Computed values

crystal	system	method	remark	result
Ga-Zn-O in the amorphous phase (Ga:Zn at. ratio 1:5)	Zn atom (bonded to 4 O; 2.37 Å from the defect) at interstitial H (charge -1; as H on metal; nearest metals Zn at 1.7 Å, Zn at 2.0 Å, Zn at 2.4 Å, Zn at 2.5 Å and Zn at 2.9 Å)	LAK on r²SCAN geometries	such values missed their lab check; a learned potential made the glass; usually not the lowest form at this charge; the sign means little, as η is near 1	⁶⁷Zn C_Q 23.1 MHz
Ga-Zn-O in the amorphous phase (Ga:Zn at. ratio 1:2)	Zn atom (bonded to 3 O at 1.87 to 1.95 Å), defect-free, quenched sample 4	r²SCAN	such values missed their lab check; a learned potential made the glass	⁶⁷Zn C_Q 48.4 MHz; electric field gradient asymmetry parameter 0.53